{"formula": "Bi3InSe6", "sg": "P21/m", "xc": "N12", "remark": "doubtful: it includes the strain energy of another functional's geometry", "formation energy [eV atom⁻¹]": -0.3}
{"formula": "CaSb", "sg": "R3m", "xc": "r²SCAN+SOC", "remark": "doubtful: it includes the strain energy of another functional's geometry", "formation energy [eV atom⁻¹]": -1.0}
{"formula": "PbSnSe2", "sg": "P4/nmm", "xc": "mBEEF", "remark": "doubtful: it includes the strain energy of another functional's geometry", "formation energy [eV atom⁻¹]": -0.4}
{"formula": "YSc4AlN6", "sg": "P3m1", "xc": "PET-MAD-S 1.6 (machine-learned potential)", "formation energy [eV atom⁻¹]": -2.0}
{"formula": "SrMgLaIn", "sg": "F-43m", "xc": "r²SCAN+rVV10", "formation energy [eV atom⁻¹]": -0.4}
{"formula": "HfSn4S2Se8", "sg": "P3m1", "xc": "PET-OMat-S+D3(BJ) (machine-learned potential)", "formation energy [eV atom⁻¹]": -0.6}
{"formula": "ordered BaTe0.25Se0.75", "sg": "Im-3m", "xc": "DFT-HSE06", "formation energy [eV atom⁻¹]": -2.0}
{"formula": "RbTlIn2I2Cl2", "sg": "P2/m", "xc": "DFT-HSE06", "formation energy [eV atom⁻¹]": -1.0}
{"formula": "Sr4Mg4GaSn3", "sg": "Pm", "xc": "SCAN+rVV10", "remark": "doubtful: it includes the strain energy of another functional's geometry", "formation energy [eV atom⁻¹]": -0.6}
{"formula": "ordered In0.75Ga0.25Te0.125Se0.875", "sg": "Cm", "case": "2D slab, 1 layer", "xc": "r²SCAN+D4+SOC", "remark": "doubtful: it includes the strain energy of another functional's geometry", "formation energy [eV atom⁻¹]": -0.6}
{"formula": "ordered Sc0.5In0.5N", "sg": "Pmma", "xc": "MACE-MPA-0 (machine-learned potential)", "formation energy [eV atom⁻¹]": -0.8}
{"formula": "RhCu5", "sg": "P4/mmm", "xc": "DFT-HSE06", "remark": "doubtful: it includes the strain energy of another functional's geometry", "formation energy [eV atom⁻¹]": 0.0}
{"formula": "Ni2V2O7", "sg": "C2/m", "xc": "r²SCAN+rVV10", "remark": "doubtful: it includes the strain energy of another functional's geometry", "formation energy [eV atom⁻¹]": -2.1}
{"formula": "GaTaO4", "sg": "Pbcn", "xc": "DFT-HSE06", "formation energy [eV atom⁻¹]": -2.5}
{"formula": "La2BiTe", "sg": "R-3m", "xc": "optB88-vdW", "remark": "doubtful: it includes the strain energy of another functional's geometry", "formation energy [eV atom⁻¹]": -1.4}
{"formula": "MoPb3O8", "sg": "Immm", "xc": "DFT-r2SCAN", "formation energy [eV atom⁻¹]": -1.3}
{"formula": "Ti6Co7", "sg": "R-3m", "xc": "DFT-PBEsol", "formation energy [eV atom⁻¹]": -0.4}
{"formula": "MgAg3", "sg": "P63/mmc", "xc": "r²SCAN+SOC", "remark": "doubtful: it includes the strain energy of another functional's geometry", "formation energy [eV atom⁻¹]": -0.1}
{"formula": "AcOCl", "sg": "P4/nmm", "xc": "SCAN", "remark": "doubtful: it includes the strain energy of another functional's geometry", "formation energy [eV atom⁻¹]": -3.6}
{"formula": "Fe7InCN", "sg": "F-43m", "xc": "DFT-PBEsol", "formation energy [eV atom⁻¹]": 0.0}
{"formula": "ordered Mg0.25Zn0.75Se0.5S0.5", "sg": "Cmm2", "xc": "r²SCAN-L", "formation energy [eV atom⁻¹]": -1.0}
{"formula": "NiCO5", "sg": "P1", "case": "2D slab, 1 layer", "xc": "rVV10", "remark": "doubtful: the run may have ended in a false, metastable or unconverged electronic or spin state", "formation energy [eV atom⁻¹]": -0.8}
{"formula": "La3NTeSe", "sg": "P21/m", "xc": "PET-OMat-S (machine-learned potential)", "formation energy [eV atom⁻¹]": -1.6}
{"formula": "Pd2AuSn4", "sg": "R-3m", "xc": "DFT-r2SCAN", "formation energy [eV atom⁻¹]": -0.3}